Calculated properties

Q: What does r2SCAN on r2SCAN+rVV10 geometries give for a surface Ru atom (bonded to 9 Ru, and to C and W of the adsorbate; level with the adsorbate-free surface's top heavy atom; one of 2 alike) beside reacted W(CO)6 (split into C5O5W (on Ru) and CO (on Ru)) on bare Ru(0001) (coverage 0.99 per nm²) (remark: other products may be lower)?
A: The ground-state QTAIM charge of Ru is -0.06 e, the net Bader charge of the core-ionized ruthenium atom, core-hole charge included is -0.36 e and the range (max − min) of Ru 3d5/2 shifts over like atoms in the initial-state approximation is 0.06 eV.

Q: What does ωB97X-D3(BJ) give for gaseous MgCl(OH)⁺ (doublet, cation of: chloro(hydroxo)magnesium)?
A: The Hirshfeld atomic charge of Mg is 1.08 e, the Hirshfeld atomic charge of Cl is -0.07 e, the Hirshfeld charge on the OH ligand is -0.01 e, the Hirshfeld spin population ρ_spin(Mg) is 0.00, the Hirshfeld spin population ρ_spin(Cl) is 0.42 and the Hirshfeld spin population of the OH ligand is 0.58.

Q: What does r2SCAN+rVV10 give for the etch step H2O2(g) → H2O (near the surface, with no covalent bond to it) + O (on its neighbour Si and the site's own Si), with the surface's Si-Si (the named bond) parted (the first reaction of H2O2 near the Si-Si back bond of (*Si)SiF3; once the site has reacted with 2 HF) on Si(100)-(2×1), with one H on each dimer atom (1.18 nm² cell) (remark: not checked against measurements)?
A: The initial-state adsorption energy E_ads (negative values indicate binding) is -0.36 eV and the ΔE from the separated reactants to the product is -5.72 eV.

Q: What does r2SCAN give for hydrogen interstitial close to the amorphous HfO2/amorphous InGaZnO4 interface (distance to interface 1 = 1.9 Å, in a-InGaZnO4, CN(O) = 1 at q = +1, CN(O) = 1 at q = -1) (remark: one site in one model; one charge is only metastable; the glass itself may hold the carrier; the H stays a proton, with its electrons on the stack's own atoms; its depth differs with its charge; the same calculation in HSE06 missed its lab check)?
A: The Et − Ev (+1/-1), a-InGaZnO4 is 2.48 eV.

Q: What does r2SCAN on HSE06 geometries give for manganese on the zinc site in wurtzite ZnO in No. 186 (charge +2, spin 3/2, about Cs symmetry, nucleus: O with 1 Mn at 1.82 Å and 3 Zn at 2.04 to 2.12 Å, 1.82 Å from the atom with the most spin, mean of 2 alike)?
A: The quadrupolar coupling constant χ of oxygen-17 is -1.89 MHz and the N↑ − N↓ in the atom's Voronoi cell is 0.078 electrons.

Q: What does r2SCAN+rVV10 give for the etch step (*O)3SiF + HF(g) → (*O)2SiF2 + *OH (HF breaking the Si-O back bond) on (101) surface of α-cristobalite SiO2 with 4.9 fluorine atoms per square nanometer (A_cell = 1.63 nm²) (remark: charges from the smooth valence density)?
A: The net Bader charge on the atoms originating from the gas at the transition state is -0.09 e and the summed Bader partial charge of the atoms supplied by the gas (after reaction, before product desorption) is -0.14 e.

Q: What does optB88-vdW//rev-vdW-DF2 give for CHCHC* dissociation into CHC* and CH* on N-precovered Rh(111) (4.0 N/nm²) (slab cell with a surface area of 1.01 nm²) (remark: the same calculation in rev-vdW-DF2 missed its lab check on clean surfaces' barriers)?
A: The activation energy from the adsorbed reactant is 1.25 eV, the Ea of the reverse step, with the products adsorbed apart as the reference is 0.96 eV and the change in transition-state energy from the clean surface, with both energies relative to the gas is 0.45 eV.

Q: What does HSE06 give for a silicon monovacancy in 4H-SiC (4H polytype, charge -1, spin 3/2, on the hexagonal site of Si, about C3v symmetry, nucleus: C with 4 Si at 1.88 to 1.90 Å, 2.96 Å from the atom with the most spin, mean of 3 alike)?
A: The ¹³C isotropic hyperfine parameter a_iso is 4.48 MHz, the dipolar part of the ¹³C hyperfine interaction, (A∥ − A_iso)/2 is 1.04 MHz, the N↑ − N↓ in the atom's Voronoi cell is 0.028 electrons, the local s-channel spin population (PAW-sphere projection) is 0.002 electrons and the site-projected net spin of p character (PAW sphere) is 0.015 electrons.

Q: What does scalar-relativistic MP2 give for a pair of neutral Cu and Sr atoms in vacuum (energies in the center-of-mass system, classical scattering by the repulsive branch of the lowest state identified) (remark: not checked against measurements; less sure, as one determinant describes the pair poorly)?
A: The momentum-transfer cross section at 100 eV is 3.86 Å², the momentum-transfer cross section at 300 eV is 2.41 Å², the momentum-transfer cross section at 1000 eV is 1.37 Å² and the momentum-transfer cross section at 3000 eV is 0.718 Å².

Task: estimate the HSE06 (relaxed in HSE06) result for O vacancy in low-density a-InGaZnO4 (density 4.75 g/cm³) (remark: a learned potential made the glass; not checked against measurements).
Answer: σ_sites of the minimum single-hop vacancy hopping barrier, q = +2 0.35 eV

Q: What does HSE06 give for an O vacancy near the interface of amorphous Al2O3 on β-Ga2O3(-201) (6.0 Å into the β-Ga2O3 from interface 2, at a site bonded to 4 Ga) (remark: one site in one model; this method missed its lab check)?
A: The U_eff = E(q+1) + E(q−1) − 2E(q) at q = +1 is -1.26 eV.

Task: estimate the LAK on r2SCAN geometries result for an O atom (bonded to 2 In, 1 Ga and 1 Zn; 3.15 Å from the defect) at interstitial H (charge -1; as H on metal; nearest metals In at 1.8 Å, In at 2.0 Å, In at 3.0 Å, Ga at 3.0 Å and Zn at 3.2 Å) in a-In–Ga–Zn–O with cation ratio In:Ga:Zn = 2:1:2 (remark: such values missed their lab check; a learned potential made the glass; usually not the lowest form at this charge).
Answer: ¹⁷O quadrupole coupling constant (C_Q) -1.45 MHz

Q: What does PBEsol give for zirconium atoms randomly occupying aluminum lattice sites in intermetallic Al3Zr in No. 139 (tetragonal D0_23, overall defect site fraction 2.9/100, or 4% on the aluminum sublattice)?
A: The mass per unit volume is 4.30 g cm⁻³ and the volume dilatation referred to a perfect lattice of as many sites (uncertain by no less than 0.5 percentage points) is 1.7 %.

Task: estimate the r2SCAN+rVV10 result for yttrium- and gadolinium-doped Pca2_1 Hf0.5Zr0.5O2 with the two dopants on 3.12% and 3.12% of the cation sites respectively and 1.56% of the O sites vacant for charge compensation (zero stress, single Hf15Zr15YGdO63 SQS cell, homogeneous polarization switching with polar and spacer layers interchanged).
Answer: anion switching displacement relative to the cations (mean) 0.532 angstrom and effective charge per anion over the polarisation reversal path -1.96 e

Q: What does harmonic transition-state theory on RPBE//rev-vdW-DF2 give for the reaction MoCpCl* → Mo(Cp)* + Cl* on Mo(110)?
A: The log10 k_fwd (s⁻¹) at 200 °C is 8.5, the log10 k_fwd (s⁻¹) at 300 °C is 9.3, the log10 k_fwd (s⁻¹) at 400 °C is 9.9 and the base-10 logarithm of the per-site reverse rate constant in s⁻¹ at 300 °C and unit coverages is 10.6.

Q: What does HSE06 give for nitrogen on the tellurium site in rhombohedral Sb2Te3 in No. 166 (substitutional on Wyckoff letter c (multiplicity 6), antimony coordination number 3, mean neighbour distance 3.00 Å)?
A: The nearest-neighbour N–Sb distance, charge state -1 is 2.11 angstrom and the off-center displacement of N (charge state -1) is 1.04 angstrom.